DFT results

With DFT (r2SCAN), we obtain for HfNbS4 [P2/m] (wavelength: 633, thickness: 10) a minimum plasma energy over polarizations of 0.88 eV, an energy width ΔE of the transparent range above the lowest plasmon resonance of 0.04 eV, a reflectance at 633 nm of 32 %, a −ε$_{1}$/ε$_{2}$ at 633 nm of 0.00, a L* value of 64 and an a* of -4.
With DFT (r2SCAN), we obtain for the Cs-Rb-Au compound CsRbAu [Pnma, #62] a minimum plasma energy over polarizations of 1.64 eV, a fraction of incident solar radiation absorbed by a flat surface of 61 %, a −ε$_{1}$/ε$_{2}$ at 633 nm of 1.65, a reflectance at 633 nm of 60 % and a visible light transmittance of a film 10 nm thick of 85 %.
Calculations on KBi [P4/mmm] with DFT (r2SCAN) yield a minimum plasma energy over polarizations of 2.17 eV, a fraction of incident solar radiation absorbed by a flat surface of 48 %, a −ε$_{1}$/ε$_{2}$ at 1550 nm of 0.87, a reflectance at 1550 nm of 56 %, a ΔR between polarizations at 1550 nm of 25 points and a second-highest principal plasma energy divided by the highest of 1.
Calculations on IrCa$_{2}$SiI [R3m, #160] (wavelength: 633, thickness: 10) with DFT (r2SCAN) yield a minimum plasma energy over polarizations of 0.44 eV, an energy width ΔE of the transparent range above the lowest plasmon resonance of 0.00 eV, a reflectance at 633 nm of 53 %, a −ε$_{1}$/ε$_{2}$ at 633 nm of 0.36, a L* value of 69 and an a* of 20.